Calculated properties

Ge(110) with a single hydrogen atom chemisorbed on each first-layer germanium atom, etch step (*Ge)(*GeH)2GeBr + HBr(g) → (*GeH)2GeBr2 + *GeH (HBr breaking the Ge-Ge back bond), supercell cross-section 1.36 nm² by HSE06-D3(BJ)//r2SCAN+rVV10 (remark: r2SCAN+rVV10 missed its lab check on barriers) → activation barrier (from the adsorbed state) 1.98 eV, transition-state energy (relative to the separated reactants) 1.72 eV, reverse barrier 1.90 eV
shorted capacitor of polar (Pca21) Hf0.5Zr0.5O2 (001) on Ti-ended TiN(111) and under Al(111), 8 cation planes thick, ordered alloy, rock-salt TiN and fcc Al strained to fit the film, abrupt single-domain model, polarization counted from cubic fluorite by r2SCAN+rVV10 (remark: not checked against measurements; the top electrode is strained by up to 6.9%; an electrode reconstructed; such voltages were far off in lab checks, mostly with the wrong sign) → built-in voltage (top electron barrier minus bottom, at zero displacement field) 0.83 V
Rh (space group Fm-3m), randomly placed Ar atoms on Rh sites, 2.9 per 100 lattice sites by GGA-PBEsol → shortest distance from Ar to the nearest Ar 2.60 Å, shortest distance from Ar to the nearest Rh 2.65 Å, shortest distance from Rh to the nearest Rh 2.53 Å
the reaction SiH3CH3* → CH3* + SiH3* on Si-terminated C54-TiSi2(111) precovered with 1.7 C6H6 per nm², 1.82 nm² cell by harmonic transition-state theory on rev-vdW-DF2 (remark: this method missed its lab check on clean surfaces' barriers) → log10 of the backward rate constant in s⁻¹ (300 °C, per site at unit coverages) 6.1, log10 of the reaction probability per collision from the gas (300 °C, if the layer doesn't block it) -7.0
β-Si3N4(0001) covered with NH2 (6.0 nm⁻²) and NH (6.0 nm⁻²), band of the bend of NH bonded to two Si (one mode per cell) at the reacting site after the step N-H* + N-HfCl3* → (N)2HfCl2* + HCl (earlier: HfCl4 binds at N-H and loses Cl as HCl), supercell cross-section 1.5 nm² by GGA-PBEsol (remark: not checked against measurements; another conformer than in r2SCAN+rVV10; the product may have lower forms; rough, from few k-points) → infrared intensity (per cell, summed over both in-plane directions) 170 km/mol
unsupported (101) nanosheet comprising 8 cationic layers of orthorhombic Pca21-ZrO2, polar axis along c, bare slab, optimized in-plane lattice constants, areas and face labels from the as-cut cell and its polarization by one-shot HSE06 on r2SCAN+rVV10 orbitals and geometries (remark: not checked against measurements; the film left that phase as it relaxed, and what it became depends on the search) → excess energy per surface area (mean of both faces, relative to the crystal) 1.521 J/m²
wurtzite gallium(III) nitride, Li(Ga)–Fe(Ga), charge state -1, S = 3, approximately Cs symmetry by DD-PBE0 on HSE06 geometries (remark: a state with opposed spins is lower; not HSE06's ground state) → net spin on all the Fe atoms 4.04 electrons, net spin on all the Ga atoms 0.11 electrons, net spin on all the Li atoms 0.03 electrons, net spin on all the N atoms 1.82 electrons
aqueous cleavage of the Ga-O bond of Ga(OH)2(H2O)-OSn(OH)3 (a cluster model of an oxide of In, Ga, Zn or Sn, such as IGZO or ITO) by H2O2 (keeping its O-O bond), 3 extra explicit H2O, [etchant] = 1 M, direct, adduct-free alternative to the lowest pathway found by ωB97M-V/SMD//B3LYP-D4 (remark: this method missed its lab check; the metal has fewer neighbors than in many solids, so may react far more easily than its film; the metal may hold too few waters; ωB97M-V's barriers on metals are below measured ones; forms with a further bridge, which can be much lower, were left out) → Gibbs energy barrier at 25 °C (largest rise from the reactants or any minimum reached first) 50.7 kJ/mol
hydrogen transfer to the surface (CH2N* → HCN* + H*) on θ-CuAl2(001) with Al termination and an initial N adatom density of 8.2 nm⁻², cell cross-section 1.46 nm^2 by harmonic transition-state theory on r2SCAN+rVV10//rev-vdW-DF2 (remark: the same calculation in rev-vdW-DF2 missed its lab check on clean surfaces' barriers; the surface itself rearranges; the layer rearranges into a higher form than its reference, and a lower one may exist; the layer has a lower arrangement that the search missed; the search may have missed a lower arrangement of the layer; may include a further rebuilding of the surface) → log10 of the forward rate constant in s⁻¹ (200 °C) 4.4, log10 of the forward rate constant in s⁻¹ (300 °C) 6.0, log10 of the forward rate constant in s⁻¹ (400 °C) 7.0
a regular Si-Si bond near the interface of SiO2 on Si(001) (model 2), 1.9 Å into the Si from interface 1, total charge 0, reaction: Si-Si + NH3 → Si-NH2 + H-Si by r²SCAN (remark: one path at one site in one model; an end point may not be fully relaxed; more than one step, with one saddle converged; the path dips below its start; not checked against measurements) → forward barrier 1.89 eV
amorphous SiO2 with 2.1 OSiMe3 and 2.1 OH per nm², surface O atom (bonded to H and Si, and to Hf of the adsorbate; donating an H bond to O; 3.8 Å below the adsorbate-free surface's top heavy atom) beside reacted Hf(OMe)4 (turned into C4H13HfO4 (with H from the slab, on O)), coverage 0.69 per nm² by HSE06 ΔSCF on r2SCAN+rVV10 geometries (remark: its lab check passed, but had no case like this; one small patch, and a learned potential made the glass; the surface is metastable, as it has a lower form; other products may be lower) → core-level O 1s binding energy (from the vacuum level of the adsorbate-free surface, calibrated to one measured line) 538.41 eV, core-level O 1s binding-energy shift (relative to the substrate's own line) 0.87 eV
amorphous 4:1:1 indium-gallium-zinc oxide, O atom (bonded to 3 In and 2 Zn; 2.73 Å from the defect) at interstitial H (charge -1; as H on metal; nearest metals Ga at 1.6 Å, In at 2.0 Å, In at 3.1 Å, In at 3.3 Å and In at 3.4 Å) by HSE06 on r2SCAN geometries (remark: such values missed their lab check; a learned potential made the glass; usually not the lowest form at this charge; includes a lasting rearrangement of the glass) → quadrupole coupling C_Q of ¹⁷O -2.64 MHz